DFT results

monoclinic NaSbS2 in C2/c, carriers: both / a calculation of masses (PBEsol's bands fitted to HSE06's, with spin-orbit coupling) / HSE06 electron effective mass along the lightest direction: 0.39 m_0 / HSE06 conduction-band effective mass in the heavy-mass direction: 5.52 m_0 / m*_DOS,e (HSE06): 1.02 m_0 / assured electron DOS mass m_de calculated with the HSE06 hybrid functional: 0.52 m_0 / n-type Fermi surface complexity factor N_v*K* from HSE06: 2.3 / assured HSE06 conduction-band complexity factor: 1.0